First-principles data

formula & case & theory & remark & result \\
\hline
Si(100)-(2×1), with one F on each dimer atom & etch step (*Si)2(*SiF)SiF + HF(g) → (*Si)2SiF2 + *SiHF (HF breaking the Si-Si dimer bond; doped with As; As in place of a subsurface Si, two bonds from the site), 1.18 nm² cell & rev-vdW-DF2//r2SCAN+rVV10 & not checked against measurements; a state is metallic, and so sensitive to the k-mesh; for very heavy doping, and the dopant's effect is uncertain by about 0.1 eV & relative energy of the product (separated reactants = 0) -1.34 eV \\
amorphous InGaZnO4 of low density (5.24 g/cm³) & Ga atom (bonded to 5 O; 3.88 Å from the defect) at an O vacancy holding one H (charge -1; as H on metal; the missing O was bonded to 1 In, 1 Ga and 1 Zn; nearest metals Zn at 1.6 Å, Ga at 2.1 Å, In at 2.7 Å, In at 3.6 Å and In at 3.7 Å) & r2SCAN & such values missed their lab check; a learned potential made the glass; metals trap two of the electrons, and in HSE06 such forms are almost never as stable as charge +1; includes a lasting rearrangement of the glass & ⁷¹Ga quadrupolar coupling constant C_Q -9.0 MHz; electric field gradient asymmetry parameter 0.50 \\
body-centred cubic Mo(110) / O / body-centred cubic Mo(110) stack with O at 10.7 × 10¹⁴ cm⁻² & stack given from the bottom upwards, close-packed rows aligned & r2SCAN + Landauer transport & this method missed its lab check on sharp joins of pure metals; an idealized interface & ASR (area-specific resistance) 2.65 fΩ m²; average electron reflection coefficient 75.4 %; ballistic Landauer conductance per unit area 0.2849 ×10¹⁵ S/m² \\
adsorbed WCl$_{6}$ on hydroxylated alpha-Al$_{2}$O$_{3}$(0001), 15.3 bridging OH/nm² & non-dissociative adsorption, θ = 0.73 nm⁻² & rev-vdW-DF2//r2SCAN+rVV10 & not checked against measurements; the gap nearly closes, so it's sensitive to the cell and method & ΔE$_{ads}$ (negative means binding) -0.50 eV \\